Compound; Symmetry; Case; Functional; Remark; Lowest stable charge [e]
2H-WS2; P63/mmc; Sn on W's site; DFT-HSE06; -; -2
B-tantala; -; Bi incorporated on the Ta sublattice; DFT-HSE06; -; -2
cubic diamond (carbon); -; Ni substitutional; DFT-HSE06; this method missed its lab check; -2
Al7BN8; Cm; vanadium (V, which isn't a vacancy) on Al's site, an ordered alloy, on the 4b site with 4 N neighbours at a mean 1.90 Å; DD-RSH-CAM; "a charge may not be stable; the carriers may be the host's own; this method missed its lab check"; -4
tetragonal germania; -; As in an interstitial position; DFT-HSE06; "a lower state may be missing; this method missed its lab check"; 0.00
rhombohedral antimony(III) telluride; R-3m; Ga incorporated on the Sb sublattice; r2SCAN+rVV10 with HSE06 band edges; "a further charge may be stable; a charge may not be stable; this method missed its lab check"; -2
monoclinic ZrO2; P21/c; Ba on Zr's site; DD-RSH-CAM; -; -2
alpha-Si3N4; P31c; interstitial Fe; DFT-HSE06; "a lower state may be missing; a charge may not be stable; a further charge may be stable; the carriers may be the host's own; this method missed its lab check"; -4
copper(I) oxide; Pn-3m; Zn incorporated on the Cu sublattice; DFT-HSE06; "a charge may not be stable; this method missed its lab check"; -1
HZO; Cmmm; Ti in an interstitial position; DD-RSH-CAM; "a lower state may be missing; the carriers may be the host's own; a charge may not be stable; a further charge may be stable; this method missed its lab check"; -2
ScAl7N8; Cm; Zn on Al's site, an ordered alloy, on the 2a site with 4 N neighbours at a mean 1.91 Å; DD-RSH-CAM; "a lower state may be missing; a further charge may be stable; this method missed its lab check"; -1
zinc blende cadmium sulphide; F-43m; As incorporated on the S sublattice; r2SCAN with HSE06 band edges; this method missed its lab check; -1
GaAl7N8; Cm; Mo incorporated on the Al sublattice, chemically ordered alloy, 4b site, 4 N neighbors, mean bond length 1.89 Å; DFT-HSE06; a charge may not be stable; -2
YAG (yttrium aluminum garnet); -; Ti in an interstitial position; DFT-HSE06; "a lower state may be missing; a charge may not be stable; the carriers may be the host's own; a further charge may be stable; this method missed its lab check"; -2
anatase titania; -; Ar in an interstitial position; DD-RSH-CAM; "the carriers may be the host's own; a lower state may be missing; this method missed its lab check"; 0.00
bixbyite In2O3; Ia-3; B on In's site, on the 24d site with 6 O neighbours at a mean 2.19 Å; r2SCAN with HSE06 band edges; -; 0.00